G0W0@r2SCAN, before the exciton predicts that AgLiF2 in #166 has a calculated band gap by G0W0, before the exciton of 3.74 eV.